First-principles data

Task: estimate the hybrid DFT (HSE06) result for rhombohedral KBrF₂ [R3̄m].
Answer: calculated band gap E_g 4.31 eV

Q: What does r2SCAN+U give for monoclinic VAsO₂Cl [P2₁/m]?
A: The net spin moment is 0.00 μB per atom.